First-principles data

B3LYP-D4/C-PCM with 12 explicit outer waters predicts that the neutral complex [Fe(C2O4)(OH)(H2O)3] in water (octahedral, sextet, ligand bound by 2 carboxyl O; ligand, in any protonation state: oxalate) has a mean bond length from Fe to the ligand's carboxyl O of 2.038 Å, a mean bond length from Fe to hydroxide of 1.908 Å, a mean bond length from Fe to water of 2.096 Å, a number of hydrogen bonds donated to the outer waters of 7 and a number of hydrogen bonds accepted from the outer waters of 5.